Simulation summary

[hybrid DFT (HSE06)] monoclinic HfO2 [P21/c], C on O's site next to Nb on Hf's site (remark: C_O–Nb_Hf(+7) may not be converged; the host may rearrange around C_O(+6); C_O(+6) may not be converged): binding energy (C_O^{6+} + Nb_Hf^{1+} → (C_O–Nb_Hf)^{7+}, positive means attraction) = -1.07 eV